{"formula": "short-circuited TiN(111)/Al0.67Sc0.33N(0001)/TiN(111) capacitor with a wurtzite film and Ti-terminated electrodes", "case": "8 cation planes thick, ordered alloy with zigzag chains of the rarer cation, rock-salt TiN strained to fit the film, abrupt single-domain model, with 1/3 H added for each outermost cation at its top interface", "xc": "PBEsol on r²SCAN+rVV10 geometries", "remark": "not checked against measurements; the electrode is strained by up to 5.6%", "difference between the polarities in the two interfaces' mean electron barrier (polarized up minus down) [eV]": -0.16, "energy difference between the polarities (polarized up minus down) [J/m²]": -0.44}
{"formula": "GaAs", "case": "(V_As–B_Ga) defect complex, charge +3, C3v symmetry, local vibrational mode: the 2nd highest of 2", "xc": "RPBE at r²SCAN's lattice", "harmonic wavenumber (64-site cell, one k-point) [cm-1]": 354}
{"formula": "gaseous Ru(CO)(tBu-dad)", "case": "name: carbonyl(1,4-di-tert-butyl-1,4-diazabutadiene)ruthenium", "xc": "binary-encounter-Bethe (BEB) theory on Hartree-Fock orbitals with an ωB97M-V threshold", "remark": "not checked against measurements; a ground state's spin is unsure", "electron-impact ionization rate coefficient (Maxwellian electrons, kT = 2 eV) [m³/s]": 2e-15, "electron-impact ionization rate coefficient (Maxwellian electrons, kT = 3 eV) [m³/s]": 1e-14, "electron-impact ionization rate coefficient (Maxwellian electrons, kT = 5 eV) [m³/s]": 5.3e-14, "electron-impact ionization rate coefficient (Maxwellian electrons, kT = 10 eV) [m³/s]": 2.5e-13}
{"formula": "elementary step Al(CH3)3* → Al(CH3)2* + CH3* on the Rh(211) surface precovered by acetylacetonate (1.7 per nm²)", "case": "1.78 nm² cell, acac: acetylacetonate", "xc": "harmonic transition-state theory on RPBE//rev-vdW-DF2", "remark": "an adsorbed state may be short-lived; it may split as it lands; only an estimate, as no saddle converged; may be too fast, as any rise to the separated fragments isn't counted", "log10 of the forward rate constant in s⁻¹ (200 °C)": 10.6, "log10 of the forward rate constant in s⁻¹ (300 °C)": 11.1, "log10 of the forward rate constant in s⁻¹ (400 °C)": 11.4}
{"formula": "MgAl2O4 spinel", "sg": "Fd-3m, #227", "case": "point defect Ir_Al", "xc": "r2SCAN", "remark": "this charge state isn't settled", "distance from the Ir atom to its nearest neighbour, O (charge +2) [Å]": 1.96, "displacement of the Ir atom from the lattice site (charge +2) [Å]": 0.00, "distance from the Ir atom to its nearest neighbour, O (charge +1) [Å]": 2.00, "displacement of the Ir atom from the lattice site (charge +1) [Å]": 0.01, "distance from the Ir atom to its nearest neighbour, O (charge 0) [Å]": 2.07, "displacement of the Ir atom from the lattice site (charge 0) [Å]": 0.01}
{"formula": "AlN", "case": "(Mg_Al–Ca_Al) defect complex, minimum-energy configuration at every charge state", "xc": "DD-r²SCAN", "remark": "the spin is unsure; not checked against measurements", "relaxation volume (charge 0) [Å³]": 16.8, "slope of the formation energy with tensile biaxial strain in the (001) plane (charge 0) [meV/%]": -405, "slope of the formation energy with tensile strain under uniaxial stress along [100] (charge 0, minimum over orientations) [meV/%]": -148, "slope of the formation energy with tensile strain under uniaxial stress along [100] (charge 0, maximum over orientations) [meV/%]": -143}
{"formula": "hydroxylated monoclinic HfO2(-111), with 2.3 terminal OH, 2.3 bridging OH and 2.3 H2O per nm²", "case": "recoil ejection of H from the surface, kick along the outward normal to the H atom, which has 1 H-O bond to the surface and is outermost, 1.31 nm² cell at 0 K, one trajectory after a recoil of 5.961 eV", "xc": "r²SCAN molecular dynamics", "greatest force pulling the H back [eV/Å]": 5.40, "rise of the H at the greatest force [Å]": 0.62, "angle of its flight from the normal (as the H comes clear) [degrees]": 51, "kinetic energy of its lateral motion (as the H comes clear) [eV]": 0.38, "kinetic energy of the slab (as the H comes clear) [eV]": 0.11, "largest displacement in the slab (as the H comes clear) [Å]": 0.15}
{"formula": "tmeda adsorbed on Si-terminated NiSi2(111) precovered with 5.2 Cl per nm²", "case": "1.15 nm² cell, tmeda: tetramethylethylenediamine", "xc": "optB88-vdW//rev-vdW-DF2", "remark": "the same calculation in rev-vdW-DF2 missed its lab check on clean surfaces", "adsorption energy (negative if bound) [eV]": -1.61, "change in adsorption energy from the clean surface (positive if weaker) [eV]": -0.02}
{"formula": "clean bixbyite Y2O3(111) surface", "case": "Cl atom (bonded to 3 Y of the surface) of reacted HfCl4 (split into Cl3Hf (on O and Y) and Cl (on Y)), 0.52 nm⁻² coverage", "xc": "r²SCAN on r²SCAN+rVV10 geometries", "remark": "other products may be lower", "Bader charge of Cl (ground state) [e]": -0.80, "Bader charge of Cl (with the core hole, counting its charge) [e]": 0.00, "adsorbate's gain of Bader electrons with the core hole (which overstates the charge transfer)": 0.16}
{"formula": "growth of solid Mo5Si3 from vapor-phase reactants (5 MoOCl4 + 13 SiH4 → Mo5Si3 + 5 SiCl4↑ + 5 SiO↑ + 26 H2↑)", "xc": "ωB97M(2) with measured sublimation enthalpies and rev-vdW-DF2's formation energy of the solid", "remark": "the same calculation in ωB97M-V missed its lab check", "reaction enthalpy at 298 K [eV]": -15.18}
{"formula": "polar orthorhombic (Pca21) HfO2 with Y on 6.25% of the cation sites and P on 6.25% of the cation sites", "case": "stress-free, one quasi-random Hf28Y2P2O64 cell, single domain, axis 1 the long one and 3 along the polarization as counted from fluorite", "xc": "LDA", "remark": "not checked against measurements", "elastic constant C11 [GPa]": 314, "elastic constant C22 [GPa]": 334, "elastic constant C33 [GPa]": 359, "elastic constant C23 [GPa]": 119, "elastic constant C13 [GPa]": 122, "elastic constant C12 [GPa]": 127}
{"formula": "non-crystalline In–Ga–Zn oxide with [In]:[Ga]:[Zn] = 1:2:1", "case": "O atom (bonded to 2 In, 1 Ga and 1 Zn at 1.92 to 2.54 Å), pristine structure from quench run 7", "xc": "r²SCAN with semicore states", "remark": "such values missed their lab check; a learned potential made the glass", "quadrupole coupling C_Q of ¹⁷O [MHz]": -2.64}
{"formula": "a 3-atom Ir cluster on bare C54-TiSi2(001)", "case": "lowest form found, including any reaction with the surface", "xc": "PBEsol", "remark": "the same calculation in r2SCAN+rVV10 missed its lab check; may include a change of the surface itself; it reacts with the surface, and a lower structure may well be missing; the thin slab distorts; the surface is metastable, as it has a lower form", "binding energy per atom against isolated adatoms (positive if bound) [eV]": -0.26, "energy per atom relative to the bulk metal [eV]": -1.25}
{"formula": "gas-phase dissociative electron attachment e⁻ + BMe2(CH2SiMe3) → BMe(CH2SiMe3) + CH3⁻", "xc": "CCSD(T)//ωB97X-D3(BJ)", "remark": "not checked against measurements", "thermochemical threshold energy at 0 K [eV]": 4.34}
{"formula": "indium zinc oxide (amorphous, 1 In per 3 Zn)", "case": "O atom (neighbours Zn at 1.92 Å (which has 4 O), Zn at 1.95 Å (3 O), Zn at 1.98 Å (4 O), Zn at 2.05 Å (4 O); 2.71 Å from the defect) at an O vacancy (charge 0; the missing O was bonded to 1 In and 3 Zn; nearest metals Zn at 1.5 Å, Zn at 1.5 Å, In at 2.1 Å, Zn at 2.5 Å and Zn at 3.0 Å), broadening = 1 eV, energy calibrated to expt. ZnO peak", "xc": "LAK with a full core hole on r²SCAN geometries", "remark": "not checked against measurements; a learned potential made the glass; it may ionize in a larger cell", "peak cross-section of the O K-edge absorption (1st of 3 peaks) [Mb]": 0.91, "peak cross-section of the O K-edge absorption (2nd of 3 peaks) [Mb]": 0.92, "peak cross-section of the O K-edge absorption (3rd of 3 peaks) [Mb]": 0.38}
{"formula": "6-atom Mn nucleus on an Al(111) substrate", "case": "lowest-lying isomer found, unreacted with the support", "xc": "PBEsol", "remark": "the same calculation in r2SCAN+rVV10 missed its lab check; a larger cell may hold a lower, longer shape; rests on an intact structure that is metastable against reacting with the surface; a cluster reacted with the surface in this method", "binding energy per atom against isolated adatoms (positive if bound) [eV]": 0.82, "energy to detach one atom as an isolated adatom [eV]": 1.05, "binding energy per atom against free atoms (positive if bound) [eV]": 3.34, "energy to split into adsorbed clusters of 4 and 2 atoms [eV]": 1.48, "energy to split into adsorbed clusters of 3 and 3 atoms [eV]": 0.99}
{"formula": "non-crystalline In–Ga–Zn oxide with [In]:[Ga]:[Zn] = 4:1:1", "case": "random atom, pristine", "xc": "r²SCAN ΔSCF", "remark": "not checked against measurements; a learned potential made the glass", "core-level O 1s binding-energy shift (relative to its element's mean in the defect-free film, mean over the 3 sites where it's bonded to 2 In and 2 Zn) [eV]": 0.09, "core-level O 1s binding-energy shift (relative to its element's mean in the defect-free film, mean over the 6 sites where it's bonded to 3 In) [eV]": -0.39, "core-level O 1s binding-energy shift (relative to its element's mean in the defect-free film, mean over the 4 sites where it's bonded to 3 In and 1 Ga) [eV]": 0.37, "core-level O 1s binding-energy shift (relative to its element's mean in the defect-free film, mean over the 12 sites where it's bonded to 3 In and 1 Zn) [eV]": -0.12, "core-level O 1s binding-energy shift (relative to its element's mean in the defect-free film, mean over the 8 sites where it's bonded to 4 In) [eV]": -0.10, "core-level O 1s binding-energy shift (relative to its element's mean in the defect-free film, mean over the 3 sites where it's bonded to 1 In, 1 Ga and 1 Zn) [eV]": 0.39}
{"formula": "non-crystalline In–Ga–Zn oxide with [In]:[Ga]:[Zn] = 1:3:2", "case": "Ga atom (bonded to 4 O at 1.79 to 1.86 Å), pristine structure from quench run 8", "xc": "r²SCAN with semicore states", "remark": "such values missed their lab check; a learned potential made the glass", "quadrupole coupling C_Q of ⁷¹Ga [MHz]": -15.6}
{"formula": "gaseous BMe2(NCO)", "case": "name: (isocyanato)dimethylborane", "xc": "binary-encounter-Bethe (BEB) theory on G0W0 levels//ωB97X-D3(BJ)", "remark": "this method missed its lab check", "peak total electron-impact ionization cross section [Å²]": 12.6}
{"formula": "HfZrO4", "sg": "Pc, #7", "case": "(Ta_Hf–La_Zr) defect complex, polar orthorhombic phase, Hf and Zr in alternate (001) planes, charge -1, spin 1/2, about C1 symmetry, nucleus: Hf with 7 O at 2.05 to 2.26 Å, 3.83 Å from the atom with the most spin", "xc": "HSE06", "remark": "hardly checked against measurements for such a metal; the isotropic part lacks core polarization", "isotropic ¹⁷⁷Hf hyperfine coupling a [MHz]": 3.64, "axial ¹⁷⁷Hf hyperfine coupling b (A∥ = a + 2b) [MHz]": 0.41}
{"formula": "adsorbed GaCl3 on a bare monoclinic ZrO2 (-111) surface", "case": "undissociated, 0.75 molecules/nm²", "xc": "r²SCAN+rVV10", "deformation energy of the surface [eV]": 1.18, "deformation energy of the adsorbate [eV]": 1.36, "interaction energy of the deformed adsorbate and surface [eV]": -5.50, "nonlocal dispersion term of the adsorption energy [eV]": -0.47, "zero-point energy change on adsorption [eV]": 0.04, "highest harmonic wavenumber of the adsorbate [cm-1]": 422}
{"formula": "the reaction CH3CH(CH3)OH* → CH3CH(CH2)OH* + H* on Ru(0001) precovered with 1.3 cod per nm²", "case": "1.59 nm² cell, cod: 1,5-cyclooctadiene", "xc": "rev-vdW-DF2", "C-H distance in the transition state (breaking bond) [Å]": 1.53, "magnitude of the transition state's imaginary frequency (rigid slab) [cm-1]": 999, "net Bader charge on the adsorbate in the transition state [e]": -0.20, "zero-point correction to the forward barrier [eV]": -0.17}
{"formula": "non-crystalline In–Ga–Zn oxide with [In]:[Ga]:[Zn] = 3:2:1", "case": "In atom (bonded to 5 O; 3.50 Å from the defect) at an O vacancy (charge 0; the missing O was bonded to 3 In; nearest metals In at 1.9 Å, In at 1.9 Å, In at 2.5 Å, In at 3.0 Å and Ga at 3.4 Å)", "xc": "r2SCAN", "remark": "not checked against measurements; a learned potential made the glass; with the core hole its sign may differ", "initial-state In 1s binding-energy shift (relative to its element's mean in the defect-free film) [eV]": -0.03, "initial-state In 1s binding-energy shift (relative to the same atom without the defect) [eV]": 0.02}
{"formula": "Hg-substituted InAs (F-43m, In-site dopant fraction 6.25%, dopant concentration 1.1×10²¹ cm⁻³)", "case": "non-SOC calculation, ordered array of charge-neutral dopants, undoped r2SCAN+rVV10 cell parameters", "xc": "r2SCAN", "remark": "the same calculation in HSE06 missed its lab check", "calculated change in the band gap (undoped host with as many holes in jellium) [eV]": 0.021, "rise of the absorption edge (undoped host with as many holes in jellium) [eV]": 0.573, "optical effective mass (undoped host with as many holes in jellium) [m_e]": 0.504, "unscreened plasma energy (undoped host with as many holes in jellium) [eV]": 1.74}
{"formula": "non-crystalline In–Ga–Zn oxide with [In]:[Ga]:[Zn] = 2:3:1", "case": "O atom (neighbours Ga at 1.82 Å (which has 4 O), Ga at 1.91 Å (5 O), In at 2.17 Å (6 O)), defect-free, melt-quenched sample 6, broadened by 1 eV, energy scale aligned to the experimental peak of ZnO", "xc": "r²SCAN with half a core hole", "remark": "not checked against measurements; a learned potential made the glass", "peak cross-section of the O K-edge absorption (1st of 2 peaks) [Mb]": 0.85, "peak cross-section of the O K-edge absorption (2nd of 2 peaks) [Mb]": 1.24}
{"formula": "monoclinic (P21/c) HfO2 with Ce on 6.25% of the cation sites", "case": "clamped to the polar phase's (001) plane at +3% biaxial strain, in its own lowest orientation, one quasi-random Hf30Ce2O64 cell", "xc": "PBEsol", "remark": "not checked against measurements", "energy relative to the polar Pca21 film [meV per formula unit]": -110.6}
{"formula": "H_i near the interfaces of the ZrO2/SiO2/Si(001) stack", "case": "1.3 Å into the amorphous SiO2 from interface 1, the upper (001) face of Si against SiO2, bonded to 1 O at charge +1, bonded to 1 Si at charge -1, Fermi level at the VBM of Si, against H2 molecules", "xc": "HSE06", "remark": "one site in one model; its rebonding leaves an atom further out short of a bond; not checked against measurements", "formation energy (charge 0) [eV]": 1.21}
{"formula": "the transition state for diffusion of H into the Si-terminated hexagonal MoSi2(10-11) surface", "case": "1.4 H atoms/nm², between its most stable site on the surface and that up to 2.15 Å deep", "xc": "rev-vdW-DF2", "height of H above the clean surface's top atoms [Å]": -0.74, "distance from H to the nearest Mo [Å]": 1.88, "distance from H to the nearest Si [Å]": 1.99, "Bader charge of H [e]": -0.31}
{"formula": "wet-chemical oxidation of the Si-C bond in a SiOCH low-k dielectric (Si(OH)F2-CH3 cluster) by aqueous H2O2", "case": "alternative path (not the lowest found) via multi-step oxidation, 3 extra explicit waters, 1 M etchant", "xc": "LC-ωPBE-D3(BJ)/SMD//B3LYP-D4", "remark": "this method missed its lab check", "Gibbs energy barrier at 25 °C (largest rise from the reactants or any minimum reached first) [kJ/mol]": 167.6}
{"formula": "gaseous Sc(NEtMe)2(OH)", "case": "name: bis(ethylmethylamido)(hydroxo)scandium", "xc": "binary-encounter-Bethe (BEB) theory on G0W0 levels//ωB97X-D3(BJ)", "remark": "not checked against measurements", "peak total electron-impact ionization cross section [Å²]": 29.9, "electron energy at the peak of the ionization cross section [eV]": 74}
{"formula": "amorphous In-Ga-Zn oxide (In:Ga:Zn = 1:4:1)", "case": "O atom (neighbours Ga at 1.80 Å (which has 3 O), Ga at 1.95 Å (5 O), Zn at 1.95 Å (4 O); 2.7 Å from the defect) at an O vacancy (charge +2; the missing O was bonded to 1 In, 1 Ga and 1 Zn; nearest metals Ga at 2.4 Å, Zn at 2.6 Å, In at 2.6 Å, Ga at 2.8 Å and Ga at 2.9 Å), 1 eV broadening, energy scale calibrated to ZnO's measured peak", "xc": "r²SCAN with half a core hole", "remark": "such values missed their lab check; a learned potential made the glass", "onset of the O K-edge absorption (where the cross-section reaches 0.25 Mb) [eV]": 531.61, "centroid of the O K-edge absorption (over 528 to 548 eV) [eV]": 539.01, "peak energy of the O K-edge absorption (1st of 4 peaks) [eV]": 533.5, "peak energy of the O K-edge absorption (2nd of 4 peaks) [eV]": 535.3, "peak energy of the O K-edge absorption (3rd of 4 peaks) [eV]": 539.4, "peak energy of the O K-edge absorption (4th of 4 peaks) [eV]": 547.1}
{"formula": "interstitial Y in organosilicate glass (SiCOH) with CH2 making up a quarter of the inter-silicon bridges", "case": "q = +1, EF = Eg/2 above the VBM, average of the lowest-energy sites of all cells", "xc": "r²SCAN+rVV10 on r²SCAN geometries", "remark": "not checked against measurements; the glass is a bond-switching model", "solution energy (against bulk Y) [eV]": -0.69, "solution energy (against a free Y atom) [eV]": -5.02}